First-principles data

## aminated (001) surface of monoclinic HfO2 with 3.8 bridging NH2 and 3.8 bridging OH groups per nm², surface Hf atom (bonded to 5 O and N, and to Cl of the adsorbate; 1.2 Å below the adsorbate-free surface's top heavy atom) beside reacted SiMe3Cl (split into C3H9Si (on N) and Cl (on Hf)), surface concentration Γ = 0.95 nm⁻²
r2SCAN ΔSCF on r2SCAN+rVV10 geometries results
remark: its lab check passed, but had no case like this; the surface is metastable, as it has a lower form; its calibration, in a metal, may not carry over; other products may be lower; less sure for a transition metal in a compound
Hf 4f7/2 core-level binding energy (CLBE, from the surface's pre-adsorption vacuum level, aligned to one measured peak): 20.57 eV